Calculated properties

Within r²SCAN+U+rVV10, Cr(OH)Br2·H2O [Cm] is found to have a density of 3.69 g/cm³ and an energy above competing phases of 47 meV/atom.